Simulation summary

formula & symmetry & system & theory & density of states within about 0.4 eV of the Fermi level [states/eV per atom] \\
\hline
HfTi2SnS8 & C2/m & arsenic dopant on a sulfur site (next to 1 Hf and 2 Ti), sublattice concentration 1/32 & PBEsol & 0.281 \\